{"compound": "ScRh3", "space_group": "Pm-3m", "system": "(311) surface, 3.5 Å film", "method": "HSE06", "near-Fermi-level density of states (DOS, window half-width ≈ 0.2 eV) [states/eV per atom]": 0.590}
{"compound": "pyrite-type palladium diselenide", "system": "Ge_Pd, 1 in 8", "method": "r2SCAN", "ΔE_sub [eV]": 1.1}
{"compound": "CuBa₂O₃", "space_group": "Immm, orthorhombic", "system": "Zr_Ba, 1 in 10", "method": "HSE06", "near-Fermi-level density of states (DOS, window half-width ≈ 0.4 eV) [states/eV per atom]": 0.103}
{"compound": "(1 0 0)-oriented GaCo₃ surface", "space_group": "I4/mmm, tetragonal", "system": "7.2 Å film", "method": "PBEsol", "total magnetic moment per atom [μ_B/atom]": 1.0}
{"compound": "Ag₂GeS₃", "space_group": "Cc, monoclinic", "method": "r2SCAN", "harmonic mean of the directional hole effective masses [m_0]": 0.504}
{"compound": "Al₂InTi₃", "space_group": "P4/mmm, tetragonal", "method": "r²SCAN+D3(BJ)-ATM", "E_form [eV/atom]": -0.4}
{"compound": "SrZrAs2O8", "space_group": "C2/m", "method": "r²SCAN+rVV10", "volume [A^3/atom]": 15}
{"compound": "lithium selenogallate", "space_group": "I4̄2d, tetragonal", "method": "r2SCAN", "harmonic mean of the directional hole effective masses [m_0]": 0.491, "median of the optical transition energies [eV]": 6.065}
{"compound": "(1 1 1)-oriented face-centered cubic nickel surface", "system": "10.0 Å film", "method": "r2SCAN", "total magnetic moment per atom [μ_B/atom]": 0.7}
{"compound": "(1 0 0)-oriented Sc₅SiS₅ surface", "space_group": "C2/m, monoclinic", "system": "11.0 Å film", "method": "r²SCAN+D3(BJ)", "γ_surf [J m⁻²]": 1.8}
{"compound": "(101̄0)-oriented trititanium aluminide surface", "space_group": "P6₃/mmc, hexagonal", "system": "4.9 Å film", "method": "PBEsol", "γ_surf [J m⁻²]": 2.2}
{"compound": "PtCs₂SSe", "space_group": "Imm2, orthorhombic", "system": "S_Se[0], 35-atom cell, from the pure elements", "method": "r2SCAN", "formation enthalpy [eV]": -0.1}
{"compound": "TaLaGe", "space_group": "P4/nmm, tetragonal", "system": "Si_Ge, 1 in 8", "method": "HSE06", "remark": "doubtful: it includes the strain energy of another functional's geometry", "ΔE_sub [eV]": 0.0}
{"compound": "Mn₄Cr₃", "space_group": "I4/mmm, tetragonal", "method": "PBEsol", "E_form [eV/atom]": 0.0}
{"compound": "InSbSSe₂", "space_group": "P3m1, trigonal", "system": "2D form, 1 layer", "method": "r²SCAN+D3(BJ)", "remark": "doubtful", "ionization potential (IP) [eV]": 5.5}
{"compound": "(1 0 0)-oriented IrFe₃ surface", "space_group": "Pmmn, orthorhombic", "system": "8.0 Å film", "method": "LDA", "remark": "doubtful", "calculated energy gap [eV]": 0.0}